formula; case; method; remark; quadrupole coupling C_Q of ¹¹⁵In [MHz]
low-density non-crystalline InGaZnO4 (mass density 4.75 g/cm³); "In atom (bonded to 4 O; to 5 O without the defect; 2.16 Å from the defect) at an O vacancy (charge 0; the missing O was bonded to 3 In and 1 Ga; nearest metals In at 1.6 Å, In at 2.2 Å, In at 2.5 Å, Ga at 2.6 Å and Zn at 3.4 Å)"; HSE06 on r2SCAN geometries; "such values missed their lab check, which had only other elements; a learned potential made the glass"; -168